Computed values

tetragonal NaAlTe2 (No. 140) / the study of doping limits (r²SCAN+rVV10, against HSE06's band edges) / n-type doping limit below the CBM 0.62 eV / Fermi-level limit for hole doping, measured upward from the top of the valence band -0.31 eV / doping limit (lesser of n-type and p-type) -0.31 eV
tetragonal CoBe3(101) slab (No. 139) / DFT (r2SCAN) / surface energy per unit area 2.66 J/m2
tetragonal LaCuSb2(101) slab (No. 129) / r²SCAN+rVV10 / WF 4.35 eV
hexagonal La3RuTl (No. 176) / DFT (r2SCAN) / ΔE_f -0.46 eV atom⁻¹